Calculated properties

PBEsol gives triclinic BaNa₂GeSSe₃ [P1] (remark: doubtful: it relaxed to a cell whose proportions differ from the given one's by over 8%) a calculated band gap of 1.5 eV.
LDA predicts that tetragonal ordered Ta₀.₅Nb₀.₅Se₄ [P422] has a calculated band gap of 0.0 eV.